First-principles data

compound	space group	system	theory	remark	result
ZrC (zirconium carbide)	Fm-3m	Y in solid solution, element-rich limits at μ<sub>i</sub> = μ<sub>i</sub>(pure element) or where a vacancy formation energy reaches zero, other compounds neglected	RPBE on r2SCAN geometries	the same calculation in r2SCAN missed its lab check; this route is in doubt	equilibrium activation energy Q for diffusion via Zr vacancies in the Zr-rich limit, measured from its lowest-energy site 10.69 eV; equilibrium E<sub>a</sub> for Zr-vacancy-assisted diffusion from the ground-state site, C-rich 9.81 eV
ZrSi<sub>2</sub> (zirconium disilicide)	Cmcm	Ni in solid solution, element-rich limits at μ<sub>i</sub> = μ<sub>i</sub>(pure element) or where a vacancy formation energy reaches zero, other compounds neglected	optB86b-vdW on r2SCAN geometries	the same calculation in r2SCAN missed its lab check	equilibrium activation energy Q for diffusion via Zr vacancies in the Zr-rich limit, measured from its lowest-energy site 10.58 eV; equilibrium E<sub>a</sub> for Si-vacancy-assisted diffusion from the ground-state site, Zr-rich 1.32 eV; equilibrium E<sub>a</sub> for Zr-vacancy-assisted diffusion from the ground-state site, Si-rich 6.43 eV; equilibrium activation energy Q for diffusion via Si vacancies in the Si-rich limit, measured from its lowest-energy site 3.21 eV
ZrB<sub>2</sub> (zirconium diboride)	P6/mmm	Re in solid solution, element-rich limits at μ<sub>i</sub> = μ<sub>i</sub>(pure element) or where a vacancy formation energy reaches zero, other compounds neglected	r2SCAN	this method missed its lab check; may not be converged with the cell's size; this route is in doubt	equilibrium activation energy Q for diffusion via Zr vacancies in the Zr-rich limit, measured from its lowest-energy site 10.10 eV; equilibrium E<sub>a</sub> for Zr-vacancy-assisted diffusion from the ground-state site, B-rich 6.90 eV